DFT results

Crystal  Symmetry  Theory  Remark  Result  measured
Zr2TaFe6  P-3m1  r2SCAN  -  magnetization 1.02 T; unsigned degree of spin polarisation at EF 19 %; energetic preference for ferromagnetism over the lowest-lying alternative ordering 72 meV per magnetic atom  -
FeSn2Ge  Cmcm  r2SCAN  the magnetic order is undecided  magnetization 0.30 T; unsigned degree of spin polarisation at EF 26 %  -
Cu4IrO4  Pmm2  r2SCAN  the magnetic order is undecided  magnetization 0.01 T; unsigned degree of spin polarisation at EF 10 %  -
Ba2MgIrO6  Fm-3m  r2SCAN  -  magnetization 0.00 T  -
SrZnNiO3  Pmc2_1  r2SCAN+U  -  magnetization 0.05 T; energetic preference for ferromagnetism over the lowest-lying alternative ordering -79 meV per magnetic atom  -
Fe2Co2B  Pmmn  r2SCAN  -  magnetization 1.73 T; unsigned degree of spin polarisation at EF 7 %; energetic preference for ferromagnetism over the lowest-lying alternative ordering -5 meV per magnetic atom  Fe2Co2B (amorphous): saturation magnetisation 1.499 T
NiV2O5  P-1  r2SCAN+U  -  magnetization 0.00 T; energetic preference for ferromagnetism over the lowest-lying alternative ordering -7 meV per magnetic atom  -
CuHfVO5  P2_1/c  r2SCAN  -  magnetization 0.00 T  -
Fe4Rh3Pd  Im-3m  r2SCAN  -  magnetization 1.76 T  -
MnVO3  P-1  r2SCAN+U  -  magnetization 0.00 T; energetic preference for ferromagnetism over the lowest-lying alternative ordering -4 meV per magnetic atom  -
Fe2O3  Imma  r2SCAN+U  -  magnetization 0.52 T; energetic preference for ferromagnetism over the lowest-lying alternative ordering -281 meV per magnetic atom  Fe2O3 (γ, maghemite, spinel, Fd-3m): saturation magnetisation 0.503 T (298 K, approximate, bulk value)
CoMnS2  P3m1  r2SCAN  -  magnetization 0.00 T  -